Q: What does RPA, on RPBE's structures give for the Mn1 Pd5 S1(001) surface [P4/mmm]?
A: The RPA adsorption energy of H is -0.53 eV.

Task: estimate the the study of adsorption in the RPA (on RPBE's orbitals and r²SCAN's structures) result for the As1 In1 Te1 Zn1(11-20) surface [R3m] (sites: 1).
Answer: RPA adsorption energy of H 0.63 eV

Task: estimate the RPA, on RPBE's structures result for the Cu1 Ge2 Ta1(001) surface [P4/nmm] (sites: 1).
Answer: RPA adsorption energy of H -0.31 eV, RPA adsorption energy of Cl -1.30 eV and adsorption energy difference (H minus Cl) in the random phase approximation 0.99 eV

Task: estimate the RPA, on RPBE's structures result for the (001) surface of BaSrRuO4 [I4mm] (sites: 1).
Answer: RPA adsorption energy of H -0.21 eV

Q: What does RPA, on RPBE's structures give for the Heusler Cu2TiAl(110) surface (sites: 1)?
A: The RPA adsorption energy of H is -0.63 eV.

Q: What does RPA, on RPBE's structures give for the As1 Ti1(0001) surface [P6_3/mmc] (sites: 1)?
A: The RPA adsorption energy of H is -1.05 eV.

Task: estimate the RPA, on RPBE's structures result for the Ga1 Pd1(100) surface [P2_13].
Answer: RPA adsorption energy of H 0.16 eV

Q: What does RPA, on RPBE's structures give for the Hf6 Ru1 Sb2(10-10) surface [P-62m] (sites: 1)?
A: The RPA adsorption energy of H is -1.15 eV.

Q: What does RPA, on RPBE's structures give for the Hg1 Na2 O2(001) surface [I4/mmm] (sites: 1) (remark: relaxed again to a volume 11% larger than its try's)?
A: The RPA adsorption energy of H is 0.10 eV.

Q: What does RPA, on RPBE's structures give for the Ca1 Pd2 Si2(112) surface [I4/mmm] (sites: 1)?
A: The RPA adsorption energy of H is -0.44 eV, the RPA adsorption energy of CO is -0.30 eV and the RPA relative adsorption energy E_ad(H) − E_ad(CO) is -0.14 eV.

Task: estimate the RPA, on RPBE's structures result for the Ag1 Pt4(0001) surface [R-3m] (sites: 2).
Answer: RPA adsorption energy of H -0.40 eV, RPA adsorption energy of CO -1.25 eV and RPA relative adsorption energy E_ad(H) − E_ad(CO) 0.86 eV

Q: What does RPA, on RPBE's structures give for the B2 NiSi(110) surface [Pm-3m]?
A: The RPA adsorption energy of H is 0.18 eV, the RPA adsorption energy of CO is -0.18 eV and the RPA relative adsorption energy E_ad(H) − E_ad(CO) is 0.36 eV.

Task: estimate the RPA, on RPBE's structures result for the Ag1 Pt5 Si1(001) surface [P4/mmm].
Answer: RPA adsorption energy of H -0.42 eV, RPA adsorption energy of CO -1.54 eV and RPA relative adsorption energy E_ad(H) − E_ad(CO) 1.12 eV

Q: What does RPA, on RPBE's structures give for the Al6 Ni1 Ru5(001) surface [Immm]?
A: The RPA adsorption energy of H is -0.67 eV.

Task: estimate the RPA, on RPBE's structures result for the As1 Rh3 Y1(001) surface [I4mm] (sites: 1).
Answer: RPA adsorption energy of H -0.79 eV

Task: estimate the RPA, on RPBE's structures result for the Co1 Ga1 Ge1(100) surface [P2_1/m] (sites: 1).
Answer: RPA adsorption energy of H 0.04 eV, RPA adsorption energy of CO -0.56 eV and RPA relative adsorption energy E_ad(H) − E_ad(CO) 0.59 eV

Q: What does RPA, on RPBE's structures give for the Rh1 Ti1 Zn1(11-20) surface [P-3m1]?
A: The RPA adsorption energy of H is -0.64 eV, the RPA adsorption energy of CO is -1.63 eV and the RPA relative adsorption energy E_ad(H) − E_ad(CO) is 1.00 eV.

Task: estimate the RPA, on RPBE's structures result for the (001) surface of Pd3AuPb2Bi2 [Cm].
Answer: RPA adsorption energy of H -0.01 eV, RPA adsorption energy of CO -0.50 eV and RPA relative adsorption energy E_ad(H) − E_ad(CO) 0.49 eV

Q: What does RPA, on RPBE's structures give for the (010) surface of Pd2Sb [Cmc21]?
A: The RPA adsorption energy of H is -0.36 eV, the RPA adsorption energy of CO is -0.72 eV and the RPA relative adsorption energy E_ad(H) − E_ad(CO) is 0.37 eV.

Task: estimate the RPA, on RPBE's structures result for the Ca3 Ge4 Pd4(100) surface [Immm] (sites: 1).
Answer: RPA adsorption energy of H -0.26 eV

Task: estimate the RPA, on RPBE's structures result for the Ga2 Mn1 Ni9(001) surface [P4/mmm] (sites: 1).
Answer: RPA adsorption energy of H -0.37 eV

Q: What does RPA, on RPBE's structures give for the (10-10) surface of Mg2Zr3Pd3 [P63/mcm]?
A: The RPA adsorption energy of H is -0.41 eV, the RPA adsorption energy of CO is -1.34 eV and the RPA relative adsorption energy E_ad(H) − E_ad(CO) is 0.93 eV.

Task: estimate the RPA, on RPBE's structures result for the (130) surface of MgPd2Si [Cmcm] (sites: 1).
Answer: RPA adsorption energy of H -0.23 eV, RPA adsorption energy of S -1.29 eV and adsorption energy difference (H minus S) in the random phase approximation 1.07 eV

Q: What does RPA, on RPBE's structures give for the As1 Ge1 Nb1(001) surface [P4/nmm] (sites: 1)?
A: The RPA adsorption energy of H is 0.07 eV.